Computed values

| crystal | system | functional | result |
|---|---|---|---|
| fourth transition state in the aqueous cleavage of the Si-O bond of SiF3-OSi(CH3)3 (a cluster model of a silylated oxide or low-k film) by water | 3 further explicit waters, in pure water, associative path; at this point: Si-O breaks | B3LYP-D4/C-PCM | internuclear distance of the scissile Si–O bond to the leaving group 2.222 angstrom; absolute value of the imaginary frequency 116 cm-1 |
| intermediate in the aqueous cleavage of the Si-O bond of Si(CH3)2F-OSiH3 (a cluster model of a low-k organosilicate) by water | 3 further explicit waters, in pure water, associative path; at this point: adduct | B3LYP-D4/C-PCM | internuclear distance of the scissile Si–O bond to the leaving group 1.905 angstrom |
| fourth transition state in the aqueous cleavage of the Si-O bond of SiF3-OSi(OH)F2 (a cluster model of SiO2) by OH⁻ | 3 further explicit waters, etchant at 1 mol/L, associative path; at this point: Si-O breaks and 3 H transfers | B3LYP-D4/C-PCM | internuclear distance of the scissile Si–O bond to the leaving group 1.973 angstrom; absolute value of the imaginary frequency 514 cm-1 |
| second transition state in the aqueous cleavage of the Si-O bond of SiH(SiH3)2-OH (a cluster model of silicon) by HF2⁻ | 3 further explicit waters, etchant at 1 mol/L, associative path; at this point: Si-O breaks and 2 H transfers | B3LYP-D4/C-PCM | internuclear distance of the scissile Si–O bond to the leaving group 2.015 angstrom; absolute value of the imaginary frequency 747 cm-1 |
| intermediate in the aqueous cleavage of the Si-O bond of Si(OH)-O at a bridgehead of the cage Si(OSiH2O)3SiH (a cluster model of SiO2) by OH⁻ | 3 further explicit waters, etchant at 1 mol/L, associative path; at this point: adduct | B3LYP-D4/C-PCM | internuclear distance of the scissile Si–O bond to the leaving group 1.684 angstrom |
| first transition state in the aqueous cleavage of the Si-O bond of Si(OH)2-O in the ring Si(OH)2O(Si(OH)2O)2 (a cluster model of strained SiO2) by HF | 3 further explicit waters, etchant at 1 mol/L, associative path; at this point: Si-F forms and H transfer | B3LYP-D4/C-PCM | internuclear distance of the scissile Si–O bond to the leaving group 1.651 angstrom; absolute value of the imaginary frequency 169 cm-1; r(Si–F, forming) 2.123 angstrom; angle between the forming bond and the leaving-group bond 82 degrees |
| intermediate in the aqueous cleavage of the Si-O bond of Si(NHSiH3)2(OH)-OSiH3 (a cluster model of silicon oxynitride) by water | 3 further explicit waters, in pure water, associative path; at this point: adduct | B3LYP-D4/C-PCM | internuclear distance of the scissile Si–O bond to the leaving group 1.774 angstrom |
| intermediate in the aqueous cleavage of the Si-O bond of SiF2-O in the ring SiF2O(SiH2O)4 (a cluster model of SiO2) by OH⁻ | 3 further explicit waters, etchant at 1 mol/L, associative path; at this point: adduct | B3LYP-D4/C-PCM | internuclear distance of the scissile Si–O bond to the leaving group 1.663 angstrom |